Calculated properties

Task: estimate the r2SCAN+rVV10 result for an M-phase (P21/c) ZrO2 (-111) film with 5 layers of metal ions and vacuum on both sides (peroxo groups on both surfaces from 1 additional O per 44 Å² on each) (remark: not checked against measurements).
Answer: interlayer spacing between cation layers 1 and 2 (numbered from the surface, averaged over both faces) 3.188 Å and interlayer spacing between cation layers 2 and 3 (numbered from the surface, averaged over both faces) 3.168 Å